DFT results

crystal; system; method; migration barrier E_m for 3D percolation [eV]
lithiowodginite (Ta3LiO8); Li vacancy migration, ion charge: 1, path: the easiest that leads in all three directions; r²SCAN on a learned potential's paths; 2.26